Calculated properties

- Ra2BiAlO6 [Fm-3m]: DFT-r2SCAN bulk elastic modulus 138 GPa